Simulation summary

* CRh3Sm in Pm-3m: PBEsol+SOC density of states N(E) averaged over approximately E_F ± 0.4 eV 1.712 states/eV per atom, maximum local spin moment 5.157 μ_B, maximum absolute site-resolved orbital moment m_orb 2.175 μ_B
* L12 Pd3V: DFT-HSE06 density of states N(E) averaged over approximately E_F ± 0.4 eV 0.790 states/eV per atom, electron spin polarization in an energy window around E_F 31.40 %, maximum local spin moment 2.229 μ_B
* GaRh6Sn in Cmmm: DFT-HSE06 density of states N(E) averaged over approximately E_F ± 0.4 eV 0.630 states/eV per atom, highest Gamma-point phonon wavenumber of the calculated cell 247.4 cm⁻¹, energy relative to the composition-weighted average of Rh3Sn and Rh3Ga in their I4/mmm forms 12.26 meV/atom
* AgSbSn in Ima2: DFT-r2SCAN (remark: doubtful: the k-mesh, or the interpolation on it, may be too coarse) density of states N(E) averaged over approximately E_F ± 0.4 eV 0.431 states/eV per atom, highest Gamma-point phonon wavenumber of the calculated cell 141.9 cm⁻¹